Computed values

cubic NdS (Fm-3m, no. 225); PBE; magnetic moment per atom 1.82 μB/atom
trigonal PdKS6I (P312, no. 149); MACE-MPA-0 (machine-learned potential); bulk elastic modulus 18 GPa
Ni4SiGe3 (Pm); PET-OMat-S (machine-learned potential); enthalpy of formation -0.33 eV atom⁻¹
hexagonal BN (P-6m2, no. 187); vdW-DF-cx; min. optical phonon freq. at Γ (imag. as negative) 52.66 1/cm
FeZn13 (C2/m), +4.5% shear strain between [100] and [010]; PBE; electronic DOS in a window of about ±0.4 eV centered on the Fermi energy 0.298 states/eV per atom
Nb2PAsS6 (Cm); PBE+D3(BJ); enthalpy of formation -0.59 eV atom⁻¹
orthorhombic GaB5N4P2 (Amm2, no. 38); MACE-MPA-0 (machine-learned potential) (remark: doubtful: it includes the strain energy of another functional's geometry); enthalpy of formation -0.15 eV atom⁻¹
Mg4GeSiO8 (F-43m), on the lattice of Mg4SnSiO8; r2SCAN; bulk elastic modulus 135 GPa